Calculated properties

compound  case  theory  remark  C_Q(⁶⁷Zn) [MHz]  ηQ
amorphous InGaZnO4 (cooled at 3 K/ps)  Zn atom (neighbours O at 1.93, 2.01 and 2.11 Å; H at 1.78 Å; nearest metal Ga at 2.79 Å; 1.66 Å from the defect) at an O vacancy holding one H (charge -1; as H on metal; the missing O was bonded to 2 In, 1 Ga and 1 Zn; nearest metals Zn at 1.7 Å, Ga at 1.7 Å, In at 2.0 Å, In at 2.3 Å and Zn at 3.2 Å)  LAK on r²SCAN geometries  such values missed their lab check; a learned potential made the glass; it may ionize in a larger cell; metals trap two of the electrons, and in HSE06 such forms are almost never as stable as charge +1  16.6  0.66